Compound & Symmetry & System & Functional & Remark & Result \\
\hline
SrMg9Y2 & C2/m & Ca substituting for Mg (site 2 of 3), 1 in 27 & MACE-MPA-0 (machine-learned potential) & - & substitution energy 0.41 eV \\
NiAl$_{5}$ & I4/mcm & point defect Si$_{Al}$ (10-fold site), 1/40 substitution & MS1 & doubtful: it includes the strain energy of another functional's geometry & substitution energy 0.66 eV \\
Al$_{2}$C & P6$_{3}$/mmc & (11$\bar{2}$0) slab, 9.3 Å thick layer & r2SCAN meta-GGA & - & electron affinity 4.09 eV \\
La$_{2}$CoAg & P2$_{1}$/m & (010) slab, 11.1 Å thick layer & DFT-LDA & - & density of states within about 0.2 eV of the Fermi level 0.935 states/eV per atom \\